1. Pt2SnSe3 [P-3m1]: DFT-r2SCAN mean Bader charge on platinum atoms -0.14 e, mean Bader charge on tin atoms 0.88 e, mean Bader charge on selenium atoms -0.20 e
2. C5H5BF3NO [P-1]: r2SCAN+rVV10 me* at 8° from a 1.8 mₑ, conduction-band effective mass at 8° from the c axis 7.7 mₑ, effective electron mass at 7° to the b* axis 14 mₑ
3. Cu2MnSiS4 [Pmn21]: r2SCAN shifted to the HSE06 gap index of refraction along a at a wavelength of 589 nm 2.56, refractive index along the b axis at 589 nm 2.62, index of refraction for c-polarized light (589 nm) 2.65
4. CaPdGa2Al [Imm2]: DFT-r2SCAN hyperbolic bandwidth 0.00 eV, average interband ε₂ between 800 and 2500 nm 26
5. Tl6OSe2 [C2/m]: r2SCAN+rVV10 6s-projected electron count per Tl site in the occupied bands 1.7, normalized first moment of the occupied Tl 6s projected density of states about the VBM -5.36 eV, 6p-projected electron count per Tl site in the occupied bands 1.0, normalized first moment of the occupied Tl 6p projected density of states about the VBM -3.68 eV, 2p-projected electron count per O site in the occupied bands 4.9, normalized first moment of the occupied O 2p projected density of states about the VBM -2.92 eV
6. La2Rh3In5 [Cmc21]: DFT-r2SCAN 5d-projected electron count per La site in the occupied bands 2.2, centroid of the occupied La 5d PDOS (EF = 0) -2.46 eV, 4f-projected electron count per La site in the occupied bands 0.2, centroid of the occupied La 4f PDOS (EF = 0) -1.62 eV, 4d-projected electron count per Rh site in the occupied bands 8.4, centroid of the occupied Rh 4d PDOS (EF = 0) -2.13 eV
7. Ba3V4(PO4)6 [P21]: r2SCAN+U mean Bader charge on barium atoms 1.69 e, mean Bader charge on vanadium atoms 2.07 e, mean Bader charge on phosphorus atoms 3.89 e, mean Bader charge on oxygen atoms -1.53 e
8. Th2RuSe [R-3m]: r2SCAN+rVV10 mean Bader charge on thorium atoms 1.66 e, mean Bader charge on ruthenium atoms -1.98 e, mean Bader charge on selenium atoms -1.33 e
9. discandium trisulfide [Pnma]: DFT-r2SCAN mean Bader basin volume V_Bader of Sc 10.3 Å3, mean Bader basin volume V_Bader of S 26.3 Å3
10. BaAu3Zn2 [Cmcm]: DFT-r2SCAN absorption cross section per unit volume of a small sphere in water from 400 to 700 nm 23 μm²/μm³, absorption cross section per unit volume of a small sphere in water from 700 to 1350 nm 4.6 μm²/μm³
11. La4CuIn [C2/c]: DFT-r2SCAN principal EFG component Vzz at the Cu site 6.19 ×10²¹ V/m², asymmetry parameter η of the Cu EFG tensor 0.72, Cu quadrupolar coupling constant CQ (absolute value) 32.9 MHz, highest Cu NQR frequency 17.8 MHz, principal EFG component Vzz at the In site -5.04 ×10²¹ V/m², asymmetry parameter η of the In EFG tensor 0.52
12. Ba2In2Si3O10S [Pca21]: DFT-r2SCAN B/G 2.02, longitudinal elastic wave velocity (vl) 5.58 km s⁻¹, transverse speed of sound 3.05 km s⁻¹, Debye velocity 3.40 km s⁻¹, ΘD 410 K, minimum lattice thermal conductivity κ_min 1.1 W/(m K)
13. C10H17NO3 [P21]: r2SCAN+rVV10 shifted to the HSE06 gap RI at 589 nm (39° from the c axis) 1.56, refractive index at 589 nm for light polarized at 49° to a 1.62, refractive index along the b axis at 589 nm 1.64
14. AgIn4Sn4 [I-42m], 119Sn Mössbauer parameters: DFT-r2SCAN isomeric shift of Sn referred to CaSnO3 or SnO2 2.46 mm/s, Sn quadrupole splitting 0.19 mm/s, principal EFG component Vzz at the Sn site -2.31 ×10²¹ V/m², asymmetry parameter η of the Sn EFG tensor 0.08
15. C16H13Cl2P [P-1]: r2SCAN+rVV10 shifted to the HSE06 gap refractive index at 589 nm for light polarized at 22° to a 1.67, n (λ = 589 nm, E at 37° to b) 1.92, RI at 589 nm (49° from the c axis) 2.55
16. Sn3Se3S [P21/m]: r2SCAN+rVV10 centroid of the occupied S 3p PDOS (EF = 0) -3.74 eV